Simulation summary

We ran PET-OMAD-S (machine-learned potential) on cubic ordered Mg0.75Zn0.25O in Pm-3m (sheared by +2.4% between the [001] and [110] axes) and found that its energy relative to the unstrained cell is 2.304 meV/atom and its shear stress is 3.237 GPa. When monoclinic ordered Ge2.5Si0.5N4 in Pm (uniaxial strain ∥ [010]: +0.75%) is calculated with PET-OMAD-S (machine-learned potential), the energy relative to the unstrained cell is 0.759 meV/atom and the uniaxial stress, positive in tension is 2.729 GPa. We ran PET-OMat-S (machine-learned potential) on monoclinic Ni3Pt3Ge2Si in Pm (-4.5% (001) biaxial strain) and found that its energy relative to the unstrained cell is 35.37 meV/atom and its mean in-plane stress, positive in tension is -9.895 GPa. We ran PET-OMat-S+D3(BJ) (machine-learned potential) on rhombohedral Bi2MnTe4 in R-3m (uniaxial strain ∥ [11-20]: +3%) (remark: not the ground state) and found that its energy relative to the unstrained cell is 3.542 meV/atom and its uniaxial stress, positive in tension is 1.234 GPa. We ran MACE-MPA-0 (machine-learned potential) on an atomically thin sheet of MoS2 (molybdenum(IV) sulfide) (biaxial in-plane strain ε = +1%) and found that its energy relative to the unstrained cell is 3.548 meV/atom and its mean in-plane stress, positive in tension is 1.860 N/m. When TiO2 in P3221 (+1.6% biaxial strain in the (0001) plane) is calculated with DFT-r2SCAN, the energy relative to the unstrained cell is 2.216 meV/atom and the mean in-plane stress, positive in tension is 1.139 GPa. When monoclinic La2OSe2 in P21/c (+1.6% (001) biaxial strain, out-of-plane dimension fixed) is calculated with PET-MAD-S 1.6 (machine-learned potential), the energy relative to the unstrained cell is 5.611 meV/atom and the mean in-plane stress, positive in tension is 2.206 GPa. We ran PET-OMAD-S (machine-learned potential) on In7AlAs8 in Pmm2 (+1.5% biaxial strain in the (001) plane) and found that its energy relative to the unstrained cell is 2.763 meV/atom and its mean in-plane stress, positive in tension is 1.051 GPa.